DFT (LDA) gives Hf3Mn2Zr (P4/mmm) a density of states within about 0.4 eV of the Fermi level of 1.363 states/eV per atom.
GAM gives neutral antisite In on the Pt sublattice (next to 1 Hf, 3 In, 4 Pt and 3 Sc) in HfIn2Pt4Sc (P-6m2) (32-atom supercell, elemental reference states) (remark: doubtful: it includes the strain energy of another functional's geometry) a defect formation energy of 1.30 eV.
DFT-PBEsol predicts that Br3InSn (R3c) has a lattice constant a of 7.965 Å and a lattice constant c of 19.71 Å.
r²SCAN+D3(BJ)-ATM predicts that a neutral Sb-on-Ga antisite in Ga2AlPSb2 (I-4m2) (30-atom cell, from the pure elements) (remark: doubtful: it includes the strain energy of another functional's geometry) has a defect formation energy of 1.61 eV.
r²SCAN+rVV10 gives a neutral Cl-site vacancy in CClLa2N3 (Cmmm) (simulation box of 28 atoms) a net spin moment of the cell of 1 μB and a largest spin moment on one atom of 0.026 μB.
DFT-r2SCAN predicts that LaCoPbGeSi (Imm2) has a transverse speed of sound in a polycrystal of 2.357 km/s and an elastic Debye temperature of 285.0 K.
DFT-PBEsol gives a substitutional N impurity at the F site in FPb3Sr5 (Fmmm) (1 out of 4) a density of states within about 0.4 eV of the Fermi level of 0.658 states/eV per atom.
DFT-HSE06 gives Cu2ZrSTe2 (C2/m) a computed smallest direct gap of 1.102 eV.
DFT-r2SCAN gives a substitutional Ga impurity at the Sn site in PSb3Sn2Zn2 (C2) (1 out of 8) a lattice constant a of 13.67 Å, a lattice constant b of 6.113 Å, a lattice constant c of 6.097 Å, a mean distance from the doped site to its 4 nearest neighbours of 2.604 Å and a change in volume per atom of -1.589 %.
r²SCAN+rVV10 gives a neutral O vacancy (3-fold site) in FeCuBi2O6 (R3) (40-atom cell, from the pure elements) (remark: not the ground state; doubtful: it includes the strain energy of another functional's geometry) a defect formation energy of 1.63 eV.
SOGGA predicts that the (10-10) surface of PtSnY (P-62m) (6.4 Å thick layer) has a work function of 3.36 eV.
DFT (LDA) predicts that In2SSe (P1) (remark: doubtful: it includes the strain energy of another functional's geometry) has an energy of mixing from InSe and InS in the C2/m structure of 7.467 meV/atom.
DFT-r2SCAN predicts that the (100) surface of Ag2AuIn2Pd2 (C2/m) (9.1 Å thick layer) (remark: doubtful: the cells may differ in a second way, such as a distortion that only some of them made, so their differences needn't come from the stated change) has a surface energy of 0.99 J/m2.
N12-SX gives the (110) surface of Cu2S2SeSn (Cmc21) (11.6 Å thick layer) a computed band gap of 0.63 eV.
WC gives a neutral La-site vacancy in double perovskite GeLa2MgO6 (simulation box of 30 atoms) a net spin moment of the cell of 3 μB and a largest spin moment on one atom of 0.593 μB.
DFT-PBEsol gives a substitutional Co impurity at the Ni site in CuNiTi4 (P4/mmm) (1 out of 4) a substitution energy of -0.01 eV.
DFT-HSE06 gives a neutral Ir-on-Ga antisite in Ir7Ga (Fm-3m) (32-atom cell) a density of states within about 0.4 eV of the Fermi level of 0.538 states/eV per atom.
r²SCAN+rVV10 gives a substitutional Cl impurity at the S site (next to 3 Cr and 1 Mg) in Cr3InMg2S8 (R-3m) (1 out of 16) (remark: not the ground state) a net spin moment of the cell of 19 μB and a largest spin moment on one atom of 3.138 μB.
DFT-PBEsol predicts that the (100) surface of Ba5SSe4 (Immm) (6.9 Å thick layer) has a surface energy of 0.73 J/m2.
DFT-PBEsol gives GaPdZr2 (P4/mmm) an energy of formation of -0.62 eV/atom.
HISS gives the (100) surface of Al2GaN3 (I-4m2) (9.4 Å thick layer) an electron affinity of 2.60 eV.
DFT-r2SCAN gives CoY2Zn (Fm-3m) a volume of 20.3 Å³/atom.
DFT-HSE06 gives a neutral Ag-on-In antisite (next to 3 Ag, 3 Au, 3 In and 2 Ni) in NiAuAgIn2 (P3m1) (30-atom cell) a density of states within about 0.4 eV of the Fermi level of 0.371 states/eV per atom.
DFT-HSE06 predicts that a substitutional Sb impurity at the S site (10-fold site) in Bi2O2S3Sr2 (C2/m) (1 out of 9) has a computed widest gap near the Fermi level of 1.159 eV, a computed gap between filled and empty levels of 0.352 eV, a net spin moment of the cell of 1 μB and a largest spin moment on one atom of 0.506 μB.
optB86b-vdW gives HfMg3Pd6Ti2 (Cmmm) (remark: doubtful: it includes the strain energy of another functional's geometry) an energy of mixing from MgHfPd2 and MgTiPd2 in the P4/mmm structure of 4.563 meV/atom.
DFT-PBEsol gives a substitutional Sn impurity at the In site in As7BGa5In (R3m) (1 out of 4) a lattice constant a of 3.967 Å, a lattice constant c of 68.38 Å, a mean distance from the doped site to its 4 nearest neighbours of 2.592 Å and a change in volume per atom of 0.395 %.
DFT-HSE06 gives a neutral Mg-site vacancy (10-fold site) in Ba2Ge3Mg6 (P31m) (33-atom supercell, elemental reference states) (remark: doubtful: it includes the strain energy of another functional's geometry) a defect formation energy of 1.21 eV.
DFT-HSE06 gives MoSiV2 (P42/mmc) an elastic constant C33 of 441.6 GPa, an elastic constant C44 of 111.2 GPa, a Poisson's ratio (Hill average) of 0.269, a longitudinal speed of sound in a polycrystal of 7.616 km/s, a transverse speed of sound in a polycrystal of 4.282 km/s and an elastic Debye temperature of 599.7 K.
PBEsol+SOC gives the (100) surface of U2Co2Al (P4/mbm) (3.5 Å film) a work function of 3.51 eV.
HISS predicts that a neutral Te-site vacancy (site 2 of 2) in La8NP3Te4 (R-3m) (simulation box of 32 atoms) has a density of states within about 0.4 eV of the Fermi level of 0.369 states/eV per atom.
DFT-PBEsol gives CaMg2NZn (P4/mmm) (remark: doubtful: the cell and its end members may not have kept one structure) an energy of mixing from Ca3ZnN and Mg3ZnN in the Pm-3m structure of 23.46 meV/atom.
DFT-PBEsol gives neutral Li in an interstitial position in BrCsF2Sn (Cm) (simulation box of 35 atoms) a largest shift of a host atom of 2.523 Å.